DFT results

HfO2/SiO2 on Si(001), Hf atom (bonded to 5 O at 1.91 to 2.51 Å and 1 Si at 3.08 Å; 2.0 Å from the defect's centre; 0.7 Å into the amorphous SiO2 from the SiO2/HfO2 interface nearest the channel's lower face) at an O vacancy (charge 0; 2.6 Å into the amorphous SiO2 from the SiO2/HfO2 interface nearest the channel's lower face) in a stack / HSE06 (remark: one small model of the interface) / IAO-derived net atomic charge q(Hf) in the ground state 1.50 e